| crystal | case | functional | remark | result |
|---|---|---|---|---|
| amorphous In-Ga-Zn-O (In:Ga:Zn = 2:3:1) | O atom (bonded to 2 In and 2 Ga; 3.08 Å from the defect) at an O vacancy holding one H (charge +1; as H on metal; the missing O was bonded to 2 In and 2 Ga; nearest metals In at 2.1 Å, Ga at 2.2 Å, Ga at 2.4 Å, In at 2.5 Å and Zn at 2.9 Å) | r²SCAN | such values missed their lab check; a learned potential made the glass | ¹⁷O quadrupolar coupling constant C_Q 3.35 MHz; EFG asymmetry parameter η 0.88 |
| amorphous gallium zinc oxide with an atomic Ga:Zn ratio of 1:1 | O atom (bonded to 3 Ga at 1.83 to 2.03 Å), defect-free quenched configuration #3 | r²SCAN | such values missed their lab check; a learned potential made the glass | ¹⁷O quadrupolar coupling constant C_Q 5.05 MHz; EFG asymmetry parameter η 0.21 |
| amorphous indium gallium oxide with an atomic In:Ga ratio of 2:1 | O atom (bonded to 3 In at 2.06 to 2.15 Å), defect-free quenched configuration #6 | r²SCAN | such values missed their lab check; a learned potential made the glass | ¹⁷O quadrupolar coupling constant C_Q 3.73 MHz; EFG asymmetry parameter η 0.39 |
| amorphous gallium zinc oxide with an atomic Ga:Zn ratio of 2:1 | O atom (bonded to 2 Ga and 1 Zn; to 2 Ga and 2 Zn without the defect; 2.87 Å from the defect) at an O vacancy (charge +2; the missing O was bonded to 3 Ga; nearest metals Ga at 2.7 Å, Ga at 2.7 Å, Ga at 3.3 Å, Zn at 3.3 Å and Ga at 3.3 Å) | HSE06 on r2SCAN geometries | such values missed their lab check; a learned potential made the glass | ¹⁷O quadrupolar coupling constant C_Q 4.35 MHz |
| amorphous indium gallium oxide with an atomic In:Ga ratio of 1:2 | O atom (bonded to 1 In and 2 Ga; 2.40 Å from the defect) at interstitial H (charge +1; as a hydroxyl; nearest metals Ga at 2.5 Å, In at 2.6 Å, Ga at 2.6 Å, In at 2.7 Å and In at 2.9 Å) | HSE06 on r2SCAN geometries | such values missed their lab check; a learned potential made the glass | ¹⁷O quadrupolar coupling constant C_Q 4.59 MHz |
| amorphous In-Ga-Zn oxide (In:Ga:Zn = 1:3:2) | O atom (bonded to 2 In and 1 Ga; 3.19 Å from the defect) at an O vacancy (charge +2; the missing O was bonded to 2 In, 1 Ga and 1 Zn; nearest metals Zn at 2.2 Å, In at 2.3 Å, In at 2.3 Å, Ga at 2.9 Å and Ga at 3.2 Å) | LAK on r2SCAN geometries | such values missed their lab check; a learned potential made the glass | ¹⁷O quadrupolar coupling constant C_Q 4.05 MHz |
| amorphous In-Ga-Zn-O (In:Ga:Zn = 1:4:1) | O atom (bonded to 3 Ga; 2.62 Å from the defect) at an O vacancy (charge +2; the missing O was bonded to 2 Ga and 1 Zn; nearest metals Ga at 1.6 Å, Ga at 2.4 Å, Zn at 2.7 Å, Ga at 3.0 Å and Ga at 3.5 Å) | HSE06 on r2SCAN geometries | such values missed their lab check; a learned potential made the glass; includes a lasting rearrangement of the glass | ¹⁷O quadrupolar coupling constant C_Q 7.06 MHz |
| amorphous gallium zinc oxide with an atomic Ga:Zn ratio of 5:1 | O atom (bonded to 3 Ga; 3.76 Å from the defect) at interstitial H (charge +1; as a hydroxyl; nearest metals Ga at 2.4 Å, Ga at 2.5 Å, Ga at 2.5 Å, Zn at 3.0 Å and Ga at 3.1 Å) | r²SCAN | such values missed their lab check; a learned potential made the glass | ¹⁷O quadrupolar coupling constant C_Q 6.23 MHz; EFG asymmetry parameter η 0.29 |
| amorphous indium zinc oxide with an atomic In:Zn ratio of 2:1 | O atom (bonded to 3 In and 1 Zn at 2.01 to 2.26 Å), defect-free quenched configuration #4 | r²SCAN | such values missed their lab check; a learned potential made the glass | ¹⁷O quadrupolar coupling constant C_Q 1.20 MHz; EFG asymmetry parameter η 0.73 |
| amorphous In-Ga-Zn-O (In:Ga:Zn = 1:3:6) | O atom (bonded to 2 Ga and 2 Zn; 2.84 Å from the defect) at interstitial H (charge -1; as a hydroxyl; nearest metals Zn at 2.4 Å, Ga at 2.4 Å, Ga at 2.6 Å, Ga at 2.8 Å and Zn at 3.1 Å) | LAK on r2SCAN geometries | such values missed their lab check; a learned potential made the glass; metals trap two of the electrons, and in HSE06 such forms are almost never as stable as charge +1 | ¹⁷O quadrupolar coupling constant C_Q -1.86 MHz |
| amorphous indium gallium oxide with an atomic In:Ga ratio of 1:5 | O atom (bonded to 1 In and 2 Ga at 1.83 to 2.20 Å), defect-free quenched configuration #7 | HSE06 on r2SCAN geometries | such values missed their lab check; a learned potential made the glass | ¹⁷O quadrupolar coupling constant C_Q 4.87 MHz |
| amorphous In-Ga-Zn-O (In:Ga:Zn = 2:1:3) | O atom (bonded to 2 In, 1 Ga and 1 Zn at 1.92 to 2.19 Å), defect-free quenched configuration #3 | r²SCAN | such values missed their lab check; a learned potential made the glass | ¹⁷O quadrupolar coupling constant C_Q 1.09 MHz; EFG asymmetry parameter η 0.83 |
| amorphous indium zinc oxide with an atomic In:Zn ratio of 5:1 | O atom (bonded to 4 In; 3.61 Å from the defect) at an O vacancy holding two H (charge +2; as one H on metal and a hydroxyl; the missing O was bonded to 2 In and 1 Zn; nearest metals Zn at 1.9 Å, In at 2.3 Å, In at 2.5 Å, Zn at 2.7 Å and In at 3.4 Å) | HSE06 on r2SCAN geometries | such values missed their lab check; a learned potential made the glass | ¹⁷O quadrupolar coupling constant C_Q -2.94 MHz |
| amorphous InGaZnO4 | O atom (bonded to 2 In, 1 Ga and 1 Zn; 2.72 Å from the defect) at an O vacancy holding one H (charge -1; as H on metal; the missing O was bonded to 3 In and 1 Zn; nearest metals In at 1.7 Å, Zn at 1.7 Å, In at 2.1 Å, In at 2.5 Å and Ga at 3.6 Å) | LAK on r2SCAN geometries | such values missed their lab check; a learned potential made the glass; it may ionize in a larger cell; metals trap two of the electrons, and in HSE06 such forms are almost never as stable as charge +1; the sign means little, as η is near 1 | ¹⁷O quadrupolar coupling constant C_Q -2.33 MHz |
| amorphous indium gallium oxide with an atomic In:Ga ratio of 1:1 | O atom (bonded to 3 Ga; 2.34 Å from the defect) at an O vacancy with one H 3.2 Å away (charge -1; as H on metal; the missing O was bonded to 1 In and 2 Ga; the metals nearest to the vacant site are In at 1.7 Å, Ga at 1.7 Å, Ga at 2.2 Å, Ga at 2.6 Å and Ga at 3.5 Å) | HSE06 on r2SCAN geometries | such values missed their lab check; a learned potential made the glass; metals trap two of the electrons, and in HSE06 such forms are almost never as stable as charge +1; includes a lasting rearrangement of the glass | ¹⁷O quadrupolar coupling constant C_Q 6.12 MHz |
| amorphous gallium zinc oxide with an atomic Ga:Zn ratio of 1:2 | O atom (bonded to 4 Zn; 2.98 Å from the defect) at an O vacancy holding one H (charge -1; as H on metal; the missing O was bonded to 1 Ga and 3 Zn; nearest metals Zn at 1.3 Å, Ga at 1.7 Å, Zn at 2.0 Å, Zn at 2.1 Å and Zn at 3.2 Å) | r²SCAN | such values missed their lab check; a learned potential made the glass; it may ionize in a larger cell; metals trap two of the electrons, and in HSE06 such forms are almost never as stable as charge +1 | ¹⁷O quadrupolar coupling constant C_Q 2.24 MHz; EFG asymmetry parameter η 0.89 |